## aqueous conversion of [Ge(H2PO4)2(OH)3]⁻ (trigonal bipyramidal, singlet, ligand bound by 2 phosphoryl O, protonated at phosphoryl O ×4) to [Ge(HPO4)(H2PO4)(OH)2]⁻ (tetrahedral, singlet, ligand bound by 2 phosphoryl O, protonated at phosphoryl O ×3), balanced by liquid water; ligand, in any protonation state: phosphate
ωB97M-V/SMD//B3LYP-D4 with no outer waters results
remark: not checked against measurements
standard Gibbs energy change (ΔG°, 25 °C): -6.4 kJ mol⁻¹

## aqueous conversion of [Hf(C4H2O4)(OH)2(H2O)5] (dodecahedral, singlet, ligand bound by 1 carboxyl O) to [Hf(C4H3O4)(OH)3(H2O)2] (octahedral, singlet, ligand bound by 1 carboxyl O, protonated at carboxyl O), balanced by liquid water; ligand, in any protonation state: maleate
r2SCAN-D4/SMD//B3LYP-D4 with no outer waters results
remark: not checked against measurements
standard Gibbs energy change (ΔG°, 25 °C): -9.3 kJ mol⁻¹

## aqueous conversion of [In(C3H7NO2)(OH)(H2O)4]²⁺ (octahedral, singlet, ligand bound by 1 carboxyl O, protonated at amine N) to [In(C3H6NO2)(H2O)4]²⁺ (octahedral, singlet, ligand bound by 1 amine N and 1 carboxyl O), balanced by liquid water; ligand, in any protonation state: L-alaninate
LC-ωPBE-D3(BJ)/SMD//B3LYP-D4 with no outer waters results
remark: not checked against measurements
standard Gibbs energy change (ΔG°, 25 °C): -9.7 kJ mol⁻¹

## the aqueous conversion of [Au(C2H4NO2)2]⁺ (square planar, singlet, ligand bound by 2 amine N and 2 carboxyl O) to [Au(C2H4NO2)(C2H5NO2)(OH)]⁺ (square planar, singlet, ligand bound by 2 amine N and 1 carboxyl O, protonated at carboxyl O), balanced by liquid water; ligand, in any protonation state: glycinate
PBE0-D3(BJ)/SMD//B3LYP-D4 with no outer waters results
remark: not checked against measurements
standard Gibbs energy change (ΔG°, 25 °C): 28.9 kJ mol⁻¹

## aqueous conversion of [Hg(C3H3O4)(H2O)4]⁺ (distorted trigonal bipyramidal, singlet, ligand bound by 1 carboxyl O, protonated at carboxyl O) to [Hg(C3H3O4)(H2O)3]⁺ (tetrahedral, singlet, ligand bound by 1 carboxyl O, protonated at carboxyl O), balanced by liquid water; ligand, in any protonation state: malonate
ωB97M-V/SMD//B3LYP-D4 with no outer waters results
remark: not checked against measurements
standard Gibbs energy change (ΔG°, 25 °C): 3.3 kJ mol⁻¹

## aqueous conversion of [Ag(C3H2O4)2]³⁻ (linear, singlet, ligand bound by 2 carboxyl O) to [Ag(C3H2O4)2]³⁻ (T-shaped, singlet, ligand bound by 3 carboxyl O), ligand, in any protonation state: malonate
LC-ωPBE-D3(BJ)/SMD//B3LYP-D4 with no outer waters results
remark: not checked against measurements
standard Gibbs energy change (ΔG°, 25 °C): 0.6 kJ mol⁻¹

## aqueous conversion of [Ge(H2PO4)(H2O)3]⁺ (seesaw, singlet, ligand bound by 1 phosphoryl O, protonated at phosphoryl O ×2) to [Ge(H3PO4)(OH)(H2O)]⁺ (trigonal pyramidal, singlet, ligand bound by 1 phosphoryl O, protonated at phosphoryl O ×3), balanced by liquid water; ligand, in any protonation state: phosphate
PBE0-D3(BJ)/SMD//B3LYP-D4 with no outer waters results
remark: not checked against measurements
standard Gibbs energy change (ΔG°, 25 °C): -5.0 kJ mol⁻¹

## aqueous conversion of [Fe(C2H3N3)2(H2O)4]²⁺ (octahedral, quintet, ligand bound by 2 ring N, protonated at ring N ×2) to [Fe(C2H3N3)2(H2O)3]²⁺ (trigonal bipyramidal, quintet, ligand bound by 2 ring N, protonated at ring N ×2), balanced by liquid water; ligand, in any protonation state: 1,2,4-triazole
r2SCAN-D4/SMD//B3LYP-D4 with no outer waters results
remark: not checked against measurements
standard Gibbs energy change (ΔG°, 25 °C): 5.3 kJ mol⁻¹

## the aqueous conversion of [Sn(C2HO4)(H2O)3]⁺ (roughly square pyramidal, singlet, ligand bound by 2 carboxyl O, protonated at carboxyl O) to [Sn(C2HO4)(H2O)4]⁺ (pentagonal pyramidal, singlet, ligand bound by 2 carboxyl O, protonated at carboxyl O), balanced by liquid water; ligand, in any protonation state: oxalate
ωB97M-V/SMD//B3LYP-D4 with no outer waters results
remark: not checked against measurements
standard Gibbs energy change (ΔG°, 25 °C): 7.1 kJ mol⁻¹

## aqueous conversion of [Ti(C3H2O4)(H2O)4]⁺ (octahedral, doublet, ligand bound by 2 carboxyl O) to [Ti(C3H3O4)(OH)(H2O)3]⁺ (octahedral, doublet, ligand bound by 2 carboxyl O, protonated at carboxyl O), balanced by liquid water; ligand, in any protonation state: malonate
LC-ωPBE-D3(BJ)/SMD//B3LYP-D4 with no outer waters results
remark: not checked against measurements
standard Gibbs energy change (ΔG°, 25 °C): 14.1 kJ mol⁻¹

## aqueous conversion of [Sr(SO4)(OH)(H2O)5]⁻ (capped trigonal prismatic, singlet, ligand bound by 1 sulfuryl O) to [Sr(SO4)(OH)(H2O)3]⁻ (trigonal prismatic, singlet, ligand bound by 2 sulfuryl O), balanced by liquid water; ligand, in any protonation state: sulfate
ωB97M-V/SMD//B3LYP-D4 with no outer waters results
remark: not checked against measurements
standard Gibbs energy change (ΔG°, 25 °C): 6.9 kJ mol⁻¹

## aqueous conversion of [Ti(C6H4O2)2(OH)(H2O)]⁻ (distorted octahedral, singlet, ligand bound by 4 phenolic O) to [Ti(C6H4O2)2(OH)]⁻ (square pyramidal, singlet, ligand bound by 4 phenolic O), balanced by liquid water; ligand, in any protonation state: catecholate
r2SCAN-D4/SMD//B3LYP-D4 with no outer waters results
remark: not checked against measurements
standard Gibbs energy change (ΔG°, 25 °C): 9.6 kJ mol⁻¹